First-principles data

## Ac2FeAlO6 in Fm-3m
r2SCAN+U, at 300 K with vibrations results
volume at 300 K with vibrations by r2SCAN+U: 12.24 Å³ per atom

## copper chromium disulfide (CuCrS₂) in R3m
r2SCAN meta-GGA results
formation energy: -0.77 eV/atom

## Li₂Pd₂Sn in P3̄m1
r2SCAN meta-GGA results
calculated band gap: 0.00 eV

## Li₂FeTiO₄ in Cm
r2SCAN+U results
magnetic moment: 0.00 μB/atom

## iron(III) fluoride (FeF₃) in I4/mmm
r2SCAN+U results
largest atomic moment: 4.08 μB
magnetisation: 0.00 T
lead of parallel spins over the best other order: -153 meV per magnetic atom
experiment: FeF3 (R-3c): saturation magnetisation = 0.004 T (300 K, weak net moment of antiferromagnet); FeF3 (pyrochlore, Fd-3m): ordered moment = 3.32 μB (for Fe, neutron diffraction)

## GdAgZnP2 in P3m1
r2SCAN meta-GGA results
formation energy: -0.79 eV/atom

## Li₃Mo₂N₄ in P3m1
r2SCAN meta-GGA results
volume: 9.4 Å³/atom

## Fe4(PO4)3(OH)3 in C2/c
r2SCAN+U results
magnetic moment: 0.00 μB/atom

## Li₃Ru in Cmcm
r2SCAN meta-GGA results
formation energy: 0.58 eV/atom

## La₆CNI₃ in C2
r2SCAN+rVV10 results
formation energy: -1.10 eV/atom

## Na₂₃Tb₃Mn₁₀O₃₆ in P1
r2SCAN+U results
density: 4.49 g/cm³
energy above competing phases: 36 meV/atom

## MgGe₂F₆ in Pnnm
DFT (PBE) results
volume: 20.3 Å³/atom

## ScInSn2 in P4/mmm
r2SCAN meta-GGA results
volume: 23.8 Å³/atom

## cubic perovskite ScRh₃B
r2SCAN meta-GGA results
ratio of the density of states at the Fermi level to its mean on the emptier side: 3.55
mean density of states on the emptier side: 0.18 per eV per atom

## Rb₂AgSbTe₄ in Fddd
r2SCAN+rVV10 results
density: 5.09 g/cm³
cohesive energy: 2.76 eV/atom
states at Fermi level: 0.017 per eV per atom

## Mo2C in P-3m1
r2SCAN meta-GGA results
bulk modulus: 284 GPa
experiment: Mo2C (phase not stated): bulk modulus = 307 GPa

## CdZnCl4 in C2/m
r2SCAN+rVV10 results
formation energy: -1.40 eV/atom

## HgBe₃Te₄ in I4̄2m
HSE06 hybrid DFT results
calculated least direct gap: 2.32 eV
density: 6.11 g/cm³
energy above competing phases: 39 meV/atom

## BaAgTiRuO₆ in P4mm
r2SCAN meta-GGA results
magnetic moment: 0.00 μB/atom

## CsMnFeS₃ in C222₁
r2SCAN+rVV10 results
largest atomic moment: 4.14 μB
magnetisation: 0.00 T
lead of parallel spins over the best other order: -305 meV per magnetic atom

## S₄I in P2/c
r2SCAN+D4 results
volume: 30.8 Å³/atom

## cadmium selenite (CdSeO₃) in Pnma
r2SCAN meta-GGA results
density: 5.84 g/cm³
energy above competing phases: -57 meV/atom
cohesive energy: 3.54 eV/atom

## sodium hexachlorozirconate (Na₂ZrCl₆) in Pnnm
DFT (PBE) results
formation energy: -1.89 eV/atom
experiment: Na2ZrCl6 (P-3m1): formation enthalpy = -1835 kJ/mol (298 K)

## InSb in Pa-3
r2SCAN+rVV10 results
magnetic moment: 0.00 μB/atom

## scheelite-type terbium chromate(V), bands: r2scan
constrained RPA (on r2SCAN's bands without spin) results
repulsion U in the frontier d bands by constrained RPA: 3.2 eV
Hund's coupling J in the frontier d bands by constrained RPA: 0.39 eV
ratio U/W of the frontier d bands by constrained RPA: 3.71
ratio of the cost of moving an electron between two ions to its orbitals' spread by hopping: 3.32

## C14 Laves phase GdOs₂
r2SCAN meta-GGA results
density: 16.45 g/cm³
energy above competing phases: -174 meV/atom
cohesive energy: 7.00 eV/atom
states at Fermi level: 0.88 per eV per atom

## BiPoF in P3m1
r2SCAN+rVV10 results
exfoliation energy: 23.6 meV/Å²

## Sc₂CrBe₃ in P6₃/mmc
r2SCAN meta-GGA results
largest atomic moment: 2.83 μB
magnetisation: 0.00 T
size of the spin polarisation at Fermi level: 0.0 %
lead of parallel spins over the best other order: -69 meV per magnetic atom

## Rb₂CoO₃ in C2/m
r2SCAN+U results
largest atomic moment: 2.84 μB
magnetisation: 0.00 T
lead of parallel spins over the best other order: -86 meV per magnetic atom

## lithium cobalt vanadate (LiCoVO₄) in Imma
r2SCAN meta-GGA results
density: 4.33 g/cm³
energy above competing phases: -1 meV/atom
cohesive energy: 5.37 eV/atom
experiment: LiCoVO4 (spinel, Fd-3m): density = 4.238 g/cm³ (X-ray density)

## BeNiCl in P4/nmm
r2SCAN+rVV10 results
remark: the magnetic order is undecided
largest atomic moment: 0.27 μB
magnetisation: 0.05 T
size of the spin polarisation at Fermi level: 44 %
lead of parallel spins over the best other order: 0.0 meV per magnetic atom

## Li2NdTe2 in P-3m1
r2SCAN+U results
energy of the trivalent state above the divalent one: -0.16 eV per ion
shrinkage in volume from the divalent to the trivalent state: 8.8 %